Simulation summary

Formula, Symmetry, Method, Result
rhombohedral Ca2P2Se6, R-3, r2SCAN+rVV10, m_n* parallel to the (001) plane 0.62 m_0; m_e* along c 16 m_0
Bi2Hg3S2Cl8, C2/m, r2SCAN+rVV10, electron m* (∥ b) 0.82 m_0; electron eff. mass (9° off the (100) normal) 1.6 m_0; electron effective mass at 9° from the c axis 3.0 m_0
Rb4ZnBi2, R-3m, r2SCAN+rVV10, m_n* parallel to the (001) plane 0.24 m_0; m_e* along c 0.20 m_0
CsAgB2Br8, P-3, r2SCAN+rVV10, m_n* parallel to the (001) plane 0.52 m_0; m_e* along c 0.48 m_0
triclinic AsBaFSe2, P-1, r2SCAN+rVV10, electron effective mass at 8° from the a axis 0.37 m_0; conduction-band effective mass at 8° to the b direction 1.4 m_0; effective mass of electrons along the ab-plane normal 50 m_0
monoclinic C7H3BrFNO3, P21, r2SCAN+rVV10, a-axis electron effective mass 4.4 m_0; electron m* (∥ b) 5.1 m_0
monoclinic Cl2F4NaV, C2/m, r2SCAN, electron eff. mass (4° off the (100) normal) 2.9 m_0; electron m* (∥ b) 12 m_0; electron effective mass at 4° from the c axis 13 m_0
C4H7N3O, P21/c, r2SCAN+rVV10, electron effective mass at 11° from the a axis 1.7 m_0; electron m* (∥ b) 2.1 m_0; effective electron mass at 11° to the ab-plane normal 7.8 m_0